- Sr2CeNiO6 (P21/c): r2SCAN+U volume 13 A^3/atom
- GaSb (dopant: Be, doping density: 10^20.3/cm³, growth: 600 °C at anion share 0.7): VASP (PBEsol) log10 of the hole concentration in cm⁻³ 20.30, supersaturation (μ − μ_sat) -0.0492 eV
- Zn2B3O6 (I-43m, No. 217): LDA crystallographic density D_x 4.55 g/cm^3
- Y3ThP4 (Pm-3m, No. 221), (100) surface plane: r2SCAN ΔE_ads of undissociated H2 at the r²SCAN level -0.12 eV
- BaNiSi (Pnma, No. 62), (100) surface plane, spin polarisation off: r2SCAN electron work function 3.3 eV
- BaOsO5 (R32, No. 155): HSE06 calculated minimum direct band gap 3.28 eV
- LiMgAlO3 (Imm2, No. 44): r2SCAN total magnetic moment per atom 0.0 μB per atom
- BaLa4Sb2 (P4/mmm, No. 123): PBE formation energy per atom -0.7 eV atom⁻¹
- TiN: the TiN(001) surface with 1 N, 1 O and 2 H added, structure a68e9b: our DFT code (PBEsol) total energy change from the initial state 2.04 eV
- BaAlSiH (P3m1, No. 156), (11-20) surface plane: r2SCAN+rVV10 valence band maximum below the vacuum level 3.8 eV
- surface terminated by NC–Si(O)–Si–H dimers: PBE destabilisation due to strain and steric congestion 1.19 eV per dimer, ionization energy (IE) 7.13 eV
- Ta4N5 (I4/m, No. 87), (130) surface plane: r2SCAN+rVV10 electron work function 3.2 eV